When L12 La3In (Pm-3m) is calculated with rVV10, the density of states within about 0.2 eV of the Fermi energy is 1.430 states/eV per atom, the average Fermi velocity is 2.749 10⁵ m/s, the isotropic shear modulus μ (Hill approximation) is 18.42 GPa, the Young's modulus E in the Hill approximation is 47.80 GPa, the single-crystal elastic constant C11 is 57.23 GPa and the single-crystal elastic constant C12 is 30.49 GPa.

We ran r²SCAN on LaYAl$_{2}$O$_{6}$ (lanthanum yttrium aluminum oxide) (R32) (+1.2% [11$\bar{2}$0] uniaxial strain) and found that its σ (uniaxial, tension positive) is 3.929 GPa.

When HfWN$_{2}$ (hafnium tungsten nitride) (P$\bar{6}$m2) (+3% [1$\bar{1}$00] uniaxial strain) is calculated with GGA-PBEsol, the atomic volume is 11 Å³/atom.

When NaBaSnBiO$_{6}$ (F$\bar{4}$3m) is calculated with GGA-PBE, the formation energy is -1.6 eV per atom.

When the Mn-Ni-Ag-In compound MnNiAgIn (P4mm) is calculated with LAK (remark: not the ground state), the total magnetic moment per atom is 1.0 Bohr magnetons per atom.

When MgZn2S2Se (P3m1) is calculated with GGA-PBEsol, the atomic volume is 21 Å³/atom.

We ran GGA-PBEsol on Sc2Te3 (C2/c) (remark: without LO-TO splitting) and found that its highest optical phonon frequency at Γ is 229 cm^-1.

When Sc$_{2}$Ni$_{2}$SnTe (scandium nickel tin telluride) (R3m) (P = 6 GPa) is calculated with GGA-PBEsol, the atomic volume is 18 Å³/atom.

We ran optB88-vdW on the Ba-Pb compound BaPb$_{3}$ (R$\bar{3}$m) ([0001], [11$\bar{2}$0] shear strain component = +2.25%) and found that its density of states within about 0.4 eV of the Fermi energy is 0.523 states/eV per atom.

When Ga$_{5}$AlN$_{6}$ (gallium aluminum nitride) (Cm) ((001) biaxial strain, ε = +1.5%) is calculated with GFN1-xTB (tight binding), the atomic volume is 13 Å³/atom.

We ran HSE06@PBE on zinc-blende Si$_{0.5}$Ge$_{0.5}$ and found that its calculated band gap is 1.1 eV. Experiment gives Si0.5Ge0.5 (alloy, amorphous) an optical gap of 1.45 eV (film, hydrogenated a-Si,Ge:H, about 50 at.% Ge, glow discharge, Tauc plot).

When Ag$_{4}$In$_{2}$SnSb (silver indium tin antimonide) (Pmm2) is calculated with GGA-PBEsol, the density of states within about 0.2 eV of the Fermi energy is 0.386 states/eV per atom.

We ran GGA-PBEsol on a nanosheet of HfVS$_{4}$ (hafnium vanadium sulfide) and found that its work function Φ is 5.8 eV.

When ordered Sn$_{0.5}$Ge$_{1.5}$SiN$_{4}$ (Pm) ((001) biaxial strain, ε = -0.5%) is calculated with PET-OMat-S (machine-learned potential), the atomic volume is 12 Å³/atom.

We ran PET-OMat-S (machine-learned potential) on the Ni-Cu-Al compound NiCuAl$_{2}$ (P4/mmm) and found that its single-crystal elastic constant C44 is 99.98 GPa, its Voigt-Reuss-Hill Poisson ratio ν$_{VRH}$ is 0.321, its polycrystalline longitudinal elastic wave velocity v$_{l}$ is 6.026 km/s, its polycrystalline transverse sound velocity is 3.092 km/s and its Θ$_{D}$ (elastic) is 443.4 K.

We ran GGA-PBE on Au$_{4}$C$_{3}$ (gold carbide) (R$\bar{3}$m) (P = 7.5 GPa) and found that its atomic volume is 14 Å³/atom.